Simulation summary

2H-tungsten diselenide, +0.5% biaxial strain in the (0001) plane
functional: PBE+D3(BJ)
lowest optical phonon at the zone centre (negative if imaginary): 25.90 cm⁻¹
mean electronic relative permittivity: 13.12

Zr5CrSb9 in P4/n
functional: PBE
net moment: 0.00 μB per atom

MgFeClBr3, two-dimensional (2D) nanosheet, +4% uniaxial strain in its plane, at right angles to a shortest lattice vector, other dimensions held
functional: PBEsol
net moment: 0.67 μB per atom

titanium orthosilicate in P321
functional: MACE-MPA-0 (machine-learned potential)
volume: 19.1 Å³ per atom